Simulation summary

1. W3Al (P4/mmm): r2SCAN meta-GGA net magnetic moment μ 0.0 Bohr magnetons per atom
2. ZrNiGe half-Heusler: rev-vdW-DF2 atomic volume 17 Å³ per atom
3. Rh5Ge3 (11-23) surface (R-3m): r2SCAN meta-GGA specific surface energy 1.8 J m-2
4. TaNiPd (P4/nmm): the RPA on the rivals' mixture (on r2SCAN's orbitals) energy relative to the competing phase assemblage in the random-phase approximation 20 meV per atom
5. Hf3BiSe (P4/nmm): rev-vdW-DF2 net magnetic moment μ 0.0 Bohr magnetons per atom
6. Sc4GeSi2Te (Cmcm): r2SCAN+rVV10 atomic volume 20 Å³ per atom
7. BiGaO3 (R-3): HSE06 hybrid DFT calculated energy gap 4.0 eV
8. lithium hafnate (Li2HfO3) (C2/c): r2SCAN meta-GGA r2SCAN electronic dielectric constant 3.72
9. RbZr2OTe2 (P4/mmm): DFT (PBEsol) formation energy from the elements -1.6 eV/atom
10. Sr2ScRuO6 (P2_1/c), element: O, face: (1 1 2): r2SCAN meta-GGA surface oxygen vacancy formation energy 2.92 eV
11. Ca3V12O29(BO3) (P1): HSE06 hybrid DFT atomic volume 14 Å³ per atom
12. NiPd4Pt8Al (Amm2): r2SCAN meta-GGA (remark: the magnetic order is undecided) net magnetic moment μ 0.2 Bohr magnetons per atom
13. Mo3Si4 (I4/mmm): r2SCAN meta-GGA formation energy from the elements -0.4 eV/atom
14. LaBi5O9 (Cm): r2SCAN+rVV10 formation energy from the elements -1.7 eV/atom
15. Hf3TaWSi3N (P-31m), (2-1-11) surface: r2SCAN meta-GGA specific surface energy 2.4 J m-2
16. HfNi3 (P6_3/mmc): r2SCAN meta-GGA atomic volume 13 Å³ per atom
17. Cs5RbPtTe2 (1 4 0) surface (Amm2): r2SCAN+rVV10 specific surface energy 0.3 J m-2
18. ThPt3Al2 (P6/mmm): r2SCAN meta-GGA formation energy from the elements -1.1 eV/atom
19. Sc3V7C8 (R-3m): r2SCAN meta-GGA modulus of rigidity 119 GPa, Young's modulus 303 GPa
20. Cd15Zn16HfSiTe31 (Cm): r2SCAN meta-GGA volumetric mass density 5.63 g/cm³, signed distance to the hull of all other phases (positive above) 68 meV per atom, E_coh 2.40 eV/atom
21. ordered Hg0.25Zn0.75GeI4 (Pm): r2SCAN meta-GGA volumetric mass density 4.61 g/cm³, signed distance to the hull of all other phases (positive above) 11 meV per atom, E_coh 2.13 eV/atom
22. Ca3CdSe4 (Pm-3m): r2SCAN+rVV10 modulus of rigidity 35 GPa, Young's modulus 88 GPa
23. lanthanum hafnate pyrochlore: DFT (PBEsol) formation energy from the elements -3.6 eV/atom
24. Rb7TlCrMo7Sb8O48 (2 0 1) surface (Cm), without spin polarization: r2SCAN meta-GGA (remark: may be polar) specific surface energy 0.7 J m-2